Computed values

WC predicts that cubic scandium mononitride has a density of states within about 0.4 eV of the Fermi level of 0.037 states/eV per atom.
r²SCAN predicts that Si substituting for As in rock-salt SnAs (Fm-3m) (1 in 16) has a density of states within about 0.4 eV of the Fermi level of 0.346 states/eV per atom.
revPBE gives Ti₂SnN₃Br (P4/mmm) a density of states within about 0.4 eV of the Fermi level of 0.460 states/eV per atom.
PBE+D3(BJ) gives P substituting for S (next to 3 Ta) in TaMoS2Se2 (P3m1) (1 in 8) a density of states within about 0.4 eV of the Fermi level of 0.363 states/eV per atom.